Q: What does LDA give for Fe$_{\mathrm{Co}}$ (site 1 of 3) in AgCo$_4$Ir$_3$ [No. 10] (1/16 substitution) (remark: doubtful: it includes the strain energy of another functional's geometry)?
A: The substitution energy is -0.2 eV.

Task: estimate the r2SCAN-L result for Si substituting for As in CaTaAs2 [R-3m] (1 in 14) (remark: doubtful: it includes the strain energy of another functional's geometry).
Answer: substitution energy 1.2 eV

Task: estimate the r2SCAN+SOC result for Pb$_{\mathrm{Ag}}$ (next to 1 Ag, 1 In and 7 La) in Ag$_3$InLa$_3$ [No. 2] (1/12 substitution) (remark: doubtful: it includes the strain energy of another functional's geometry).
Answer: substitution energy -1.1 eV

Task: estimate the vdW-DF2 result for Br substituting for Te in Cd5S3Te2 [Cm] (1 in 6) (remark: doubtful: it includes the strain energy of another functional's geometry).
Answer: substitution energy -0.6 eV

Q: What does MACE-MPA-0 (machine-learned potential) give for Co substituting for Si in SnSiGe2 [Amm2] (1 in 8)?
A: The substitution energy is 1.0 eV.

Task: estimate the r2SCAN+rVV10 result for Sn$_{\mathrm{Al}}$ in Al$_2$C [No. 164] (1/18 substitution) (remark: doubtful).
Answer: substitution energy 1.6 eV

Task: estimate the PBEsol result for Pd substituting for Co in Co2ZnGe [P4/mmm] (1 in 16).
Answer: substitution energy -0.1 eV

Q: What does PET-OMAD-S (machine-learned potential) give for Sb$_{\mathrm{Se}}$ in ordered PbSe$_{0.5}$S$_{0.5}$ [No. 123] (+0.75% biaxial strain in the (001) plane, 1/8 doping)?
A: The substitution energy is 1.6 eV.

Q: What does HSE06 give for Mn substituting for Ni in YRh2NiB [P2/m] (1 in 6)?
A: The substitution energy is 1.2 eV.

Task: estimate the HSE06 result for Zn substituting for In (site 1 of 4) in In2AlAs3 [P1] (1 in 12) (remark: doubtful: the k-mesh, or the interpolation on it, may be too coarse).
Answer: substitution energy 0.8 eV

Q: What does PBEsol give for Pt$_{\mathrm{Pd}}$ (site 1 of 5) in MgPd$_{14}$Sb [No. 123] (1/28 substitution)?
A: The substitution energy is -0.1 eV.

Q: What does r2SCAN give for Cl$_{\mathrm{O}}$ in OPScSr [No. 26] (1/8 substitution)?
A: The substitution energy is 3.6 eV.

Task: estimate the PBEsol result for Ge substituting for As (site 2 of 2) in In6PAs2Sb3 [P3m1] (1 in 6).
Answer: substitution energy 0.9 eV

Q: What does MS1 give for N$_{\mathrm{O}}$ (next to 1 Nb and 2 Ru) in NbO$_4$Ru [No. 113] (1/16 substitution) (remark: doubtful: it includes the strain energy of another functional's geometry)?
A: The substitution energy is 2.7 eV.

Task: estimate the HSE06 result for S$_{\mathrm{C}}$ in AlCTi$_3$ [No. 166] (1/7 substitution) (remark: doubtful: it includes the strain energy of another functional's geometry).
Answer: substitution energy 1.0 eV

Task: estimate the HSE06 result for Ni substituting for Cu in K2CuP [Cmcm] (1 in 8).
Answer: substitution energy -0.1 eV

Task: estimate the r2SCAN result for P$_{\mathrm{Se}}$ in ordered BeSe$_{0.5}$Te$_{0.5}$ [No. 122] (1/16 substitution).
Answer: substitution energy 2.1 eV

Task: estimate the PBEsol result for Ga$_{\mathrm{Pb}}$ (next to 3 S and 3 Se) in Pb$_4$S$_2$SeTe [No. 166] (1/16 substitution).
Answer: substitution energy 1.0 eV

Task: estimate the r2SCAN result for Rh$_{\mathrm{Ge}}$ in iron digermanide (FeGe$_2$) [No. 140] (1/16 substitution).
Answer: substitution energy 0.0 eV

Q: What does PET-OMat-S (machine-learned potential) give for B substituting for Se in rock-salt ScSe [Fm-3m] (1 in 16)?
A: The substitution energy is 1.0 eV.

Q: What does HSE06 give for Ni$_{\mathrm{Sn}}$ in L12 Pt$_3$Sn [No. 221] (1/8 substitution) (remark: doubtful)?
A: The substitution energy is 1.9 eV.

Task: estimate the r2SCAN+D3(BJ) result for Sn$_{\mathrm{As}}$ (site 6 of 6) in Al$_3$As$_6$B$_2$Ga [No. 156] (1/18 substitution).
Answer: substitution energy 2.2 eV

Task: estimate the r2SCAN result for Pb$_{\mathrm{Cr}}$ in A15 Cr$_3$Ge (1/24 substitution) (remark: doubtful: it includes the strain energy of another functional's geometry).
Answer: substitution energy 5.2 eV

Q: What does r2SCAN+rVV10 give for Cr$_{\mathrm{Ge}}$ (site 2 of 2) in α-germanium(IV) nitride (1/12 substitution) (remark: doubtful: it includes the strain energy of another functional's geometry)?
A: The substitution energy is 0.0 eV.